Sb$_{2}$SeTe$_{2}$, neutral vacant Sb site (Va$_\text{Sb}$) (next to 6 Te) in a sheet, 35 atoms per supercell by WC (remark: doubtful: the moment doesn't fit the electron count, so bands are partly filled on this k-mesh) -> net spin moment of the cell 0.787 μB, largest spin moment on one atom 0.157 μB